Calculations on the reaction [C2H3O2]* + HfCp(NMe2)3 → NMe2* + [C2H3O2]Hf(C5H5)(NMe2)2 (HfCp(NMe2)3 = (cyclopentadienyl)tris(dimethylamido)hafnium) at a full inhibitor layer of acetic acid (bound by AcOH + NH2* → C2H3O2* + NH3; 4.3 per nm²) on amorphous Si3N4 film surface with NH2 and NH site densities of 4.3 and 4.3 nm⁻², respectively (1.16 nm² surface unit cell) with r2SCAN+rVV10 (remark: one patch of a glass that a learned potential made; the slab has a lower form) yield a net Bader charge of the reacting Si atom at the TS of 3.12 e, a net Bader charge of the reacting O atom at the TS of -1.32 e, a net Bader charge of the reacting Hf atom at the TS of 2.39 e and a net Bader charge of the reacting N atom at the TS of -1.39 e.
With transition-state theory on optB88-vdW//r2SCAN+rVV10, we obtain for the reaction BCl3 → BCl2* + Cl* on bare (100)-oriented Ge surface reconstructed into a p(2×2) pattern of tilted dimers (10 Pa gas pressure, 1.28 nm² cell) (remark: r2SCAN+rVV10 missed its lab check on sticking probabilities; a by-product's leaving isn't counted; a lower path may exist; no saddle was found; the adsorbed molecule has a nearly broken bond; the product can fall back, so it assumes a further step that takes 1 s) a log10 of the net rate per site in s⁻¹ at 150 °C, ignoring competing reactions of 1.1, a log10 of the net rate per site in s⁻¹ at 250 °C, ignoring competing reactions of -1.3, a log10 of the net rate per site in s⁻¹ at 350 °C, ignoring competing reactions of -3.0 and a log10 of the net rate per site in s⁻¹ at 450 °C, ignoring competing reactions of -4.1.
With LAK on r2SCAN geometries, we obtain for an O atom (bonded to 1 In, 1 Ga and 1 Zn; 3.14 Å from the defect) at interstitial H (charge +1; as a hydroxyl; nearest metals Zn at 2.4 Å, Ga at 2.5 Å, Ga at 2.5 Å, In at 2.6 Å and In at 3.0 Å) in low-density amorphous InGaZnO4 (5.53 g/cm³) (remark: such values missed their lab check; a learned potential made the glass) a ¹⁷O C_Q of 5.41 MHz.
With LAK on r2SCAN geometries, we obtain for a Ga atom (bonded to 5 O; 2.35 Å from the defect) at interstitial H (charge -1; as a hydroxyl; nearest metals Ga at 2.3 Å, Zn at 2.5 Å, Ga at 2.6 Å, In at 2.8 Å and In at 2.8 Å) in amorphous indium gallium zinc oxide with an atomic ratio of In:Ga:Zn = 3:2:1 (remark: such values missed their lab check; a learned potential made the glass; metals trap two of the electrons, and in HSE06 such forms are almost never as stable as charge +1; includes a lasting rearrangement of the glass) a C_Q(⁷¹Ga) of -4.6 MHz.
Calculations on the reaction EtSH → C2H5S* + H* (by C-H scission; EtSH = ethanethiol) on Ru (0001), bare (10 Pa gas pressure, 1.01 nm² cell) with transition-state theory on optB88-vdW//r2SCAN+rVV10 (remark: r2SCAN+rVV10 missed its lab check on sticking probabilities; a lower path may exist; assumes that the H is carried off; with estimated vibrations) yield a log10 of the net rate per site in s⁻¹ at 150 °C, ignoring competing reactions of 4.4, a log10 of the net rate per site in s⁻¹ at 250 °C, ignoring competing reactions of 4.5, a log10 of the net rate per site in s⁻¹ at 350 °C, ignoring competing reactions of 4.4 and a log10 of the net rate per site in s⁻¹ at 450 °C, ignoring competing reactions of 4.4.
With a collision-limit estimate on ωB97M-V//PBE0-D3(BJ), we obtain for the gas-phase reaction [Sc(vinyl)3]2 → 2 Sc(vinyl)3 (remark: not checked against measurements) a log10(k∞,max/s⁻¹) at 200 °C of 2.3, a log10(k∞,max/s⁻¹) at 300 °C of 5.4 and a log10(k∞,max/s⁻¹) at 400 °C of 7.6.
With scalar-relativistic r2SCAN, we obtain for a free pair of neutral rhodium and tantalum atoms (energetically most favorable electronic state identified) a splitting between the two lowest-energy electron configurations found (R = 0.35 Å) of 0.02 eV, a splitting between the two lowest-energy electron configurations found (R = 0.4 Å) of 0.69 eV, a splitting between the two lowest-energy electron configurations found (R = 0.45 Å) of 0.02 eV, a splitting between the two lowest-energy electron configurations found (R = 0.5 Å) of 0.36 eV, a splitting between the two lowest-energy electron configurations found (R = 0.6 Å) of 0.15 eV and a splitting between the two lowest-energy electron configurations found (R = 0.7 Å) of 0.83 eV.
With LAK on r2SCAN geometries, we obtain for an O atom (neighbours Zn at 1.92 Å (which has 3 O), In at 2.10 Å (5 O), In at 2.12 Å (6 O); 2.68 Å from the defect) at interstitial H (charge -1; as H on metal; nearest metals Zn at 1.7 Å, Zn at 1.7 Å, In at 2.5 Å, Ga at 3.0 Å and Zn at 3.2 Å) in amorphous indium gallium zinc oxide with an atomic ratio of In:Ga:Zn = 2:1:1 (remark: such values missed their lab check; a learned potential made the glass; usually not the lowest form at this charge) a ¹⁷O C_Q of 4.43 MHz and an asymmetry parameter η of the electric field gradient tensor of 0.45.
With r2SCAN+SOC + Boltzmann transport with a constant relaxation time, we obtain for lanthanum iron phosphide (LaFe4P12) [Im-3] (DFT-r2SCAN optimised crystal structure) (remark: the same calculation in r2SCAN missed its lab check on Hall coefficients for a constant mean free path) an ordinary low-field Hall coefficient RH at 295 K (negative for electrons) of 11.0 ×10⁻¹⁰ m³/C.
With PBEsol ΔSCF on r2SCAN+rVV10 geometries, we obtain for a C atom (bonded to 3 H and Hf, and to 2 Mo of the surface) of intact adsorbed HfCp2Me2 on bare Mo(110) (coverage 0.89 per nm²) (remark: not checked against measurements; partly dissociated, with a bond stretched by over 18%; at best metastable, as a reacted form is lower) a core-level C 1s binding-energy shift (relative to C bonded to 3 H and Hf in gaseous HfCp2Me2, after adding the adsorbate-free surface's work function) of 0.78 eV.
With ωB97M-V/C-PCM//B3LYP-D4, we obtain for the transformation of Sn(OH)3(OGa(OH)2(H2O)) into Ga(OH)2(OOH)(H2O) and Sn(OH)4 by reaction with H2O2 under aqueous conditions (pure water as a continuum only, non-dissociated solutes at 1 mol/L) (remark: checked against only a few measurements) a Gibbs free energy of reaction at 25 °C of 14.3 kJ/mol.
With r2SCAN on r2SCAN+rVV10 geometries, we obtain for an F atom (in F3Sn; bonded to Sn; accepting an H bond from O; one of 3 alike) of reacted SnF4 (split into F3HOSn (with OH from the slab, on O) and F (on Al)) on hydroxylated α-Al2O3(0001), with 15.3 bridging OH per nm² (coverage 0.73 per nm²) (remark: other products may be lower) a Q_Bader of F (ground state) of -0.72 e, a Bader charge of F with the core hole (hole charge included) of 0.03 e, a gain in QTAIM electron population of the adsorbate due to the core hole (exaggerates the charge transfer) of 0.24 and a full span of initial-state F 1s XPS shifts within the set of like atoms (highest − lowest) of 0.14 eV.